Calculated properties

formula; case; functional; remark; result
substrate-free 1L 2H-MoS₂ with one Au adatom; -; HSE06 hybrid DFT; such values missed their lab check; "E(+/0) - E_VBM 0.74 eV; E_CBM - E(+/0) 1.48 eV; ε(+1/0) − E_vac -5.63 eV; E(0/-) - E_VBM 2.28 eV; E_CBM - E(0/-) -0.06 eV; ε(0/-1) − E_vac -4.10 eV"
polar orthorhombic Hf₀.₅Zr₀.₅O₂ (Pca2₁) with N on 3.12% of anion sites, charge-compensated by vacancies on 1.56% of O sites; film orientation (001), +2% biaxial strain, Hf₁₆Zr₁₆O₆₁N₂ simulation cell, one quasi-random structure; DFT-LDA; not checked against measurements; "a lattice parameter 5.298 angstrom; b-axis lattice constant 5.099 angstrom; lattice parameter c 4.968 angstrom"